Calculated properties

Compound, Symmetry, Case, Method, Remark, "Shortest Be–N bond length, q = +4 [Å]", Displacement of Be from the lattice site in charge state +4 [Å], "Shortest Be–N bond length, q = +3 [Å]", Displacement of Be from the lattice site in charge state +3 [Å], "Shortest Be–N bond length, q = 0 [Å]", Displacement of Be from the lattice site in charge state 0 [Å]
orthorhombic Si₂CN₄, Aea2, Be substituting for C, r²SCAN, this charge state isn't settled, 1.75, 3.53, 1.69, 3.05, 1.46, 0.41